{"compound": "Tl2V3O7", "space_group": "P31c, #159", "method": "r2SCAN+U", "remark": "the magnetic order is undecided", "maximum magnetic moment on an individual atom [μB]": 0.74, "magnetisation μ0M [T]": 0.18}
{"compound": "ZrTi2", "space_group": "P6/mmm, #191", "system": "(10-11) surface", "method": "r2SCAN", "surface energy γ [J/m²]": 1.84}
{"compound": "NH4K6Na4Be6In4AlF30", "space_group": "R3m, #160", "method": "r2SCAN+rVV10", "crystal density [g/cm3]": 3.34, "cohesive energy of the solid [eV per atom]": 4.48}
{"compound": "Ba2OSe", "space_group": "P3121", "method": "r2SCAN+rVV10", "modulus of rigidity [GPa]": 9, "Young's modulus [GPa]": 24}
{"compound": "MgZn7O8", "space_group": "F-43m, #216", "method": "r2SCAN", "mean atomic volume [Å3/atom]": 11.8}
{"compound": "indium(I) chloride", "space_group": "P-43m, #215", "experimental value": "InCl (P213): density 4.19 g/cm³ (yellow form), cohesive energy 2.95 eV per atom", "method": "r2SCAN", "crystal density [g/cm3]": 3.77, "cohesive energy of the solid [eV per atom]": 2.77}
{"compound": "Zn2AsN3", "space_group": "Imm2, #44", "method": "r2SCAN", "mean atomic volume [Å3/atom]": 11.5}
{"compound": "V2Mo3O14", "space_group": "Pmn21, #31", "method": "r2SCAN+U", "formation energy from the elements [eV per atom]": -2.02}